Simulation summary

Compound; Symmetry; System; Functional; Remark; Highest zone-center phonon [cm⁻¹]
monoclinic Zn₂CdMgSe₂S₂; C2; -2.25% biaxial strain in the (001) plane, other dimensions held; HSE; without LO-TO splitting; 381